First-principles data

Task: estimate the DFT-PBEsol result for Ti2WNbRu4 in P4/mmm, no. 123.
Answer: volume per atom 15 A^3/atom